First-principles data

Formula & Space group & System & Theory & Result \\
\hline
Cu & Fm-3m & interstitial B at the 1/2⟨110⟩ 60° dislocation, Burgers vector 1/2⟨110⟩, line along ⟨110⟩, glide plane (111), one defect per 7.6 Å of line & GGA-PBEsol & shortest bond length of B at the dislocation core 1.95 Å; Löwdin atomic charge of B at the dislocation core -1.53 e; core-centre distance of the minimum-energy site 4.9 Å; Voronoi excess volume of its most favourable core site before segregation 2.5 % \\
cubic Si & #227 & B on Si's site at the 30° Shockley partial, Burgers vector 1/6⟨112⟩, line along ⟨110⟩, glide plane (111), core structure: glide set, with its core atoms paired along the line, one defect per 15.4 Å of line & r²SCAN & nearest-neighbor distance of B at the dislocation core, charge state -1 2.03 Å; Löwdin charge on B at the dislocation core in charge state -1 -0.79 e; distance of the lowest-energy site from the dislocation core centre, charge state -1 4.1 Å; excess Voronoi cell volume in the defect-free core at its preferred segregation site (charge state -1) -5.0 % \\
cubic Ge & #227 & B on Ge's site at the perfect screw dislocation, Burgers vector 1/2⟨110⟩, line along ⟨110⟩, core structure: glide set, reconstructed with a double period, one defect per 16.1 Å of line & r²SCAN & distance between boron and its closest atom in the bulk, charge -1 2.15 Å; q_Löwdin(B), bulk, defect charge -1 -0.58 e \\
hexagonal Zr & #194 & interstitial B at the I2 stacking fault on (0001) & r²SCAN & nearest-neighbour distance of B at the lowest-energy site in the fault 2.351 Å; distance between B and its closest neighboring atom, far from the fault 2.333 Å; relaxation volume at a bulk-like site far from the fault plane 10.8 Å^3 \\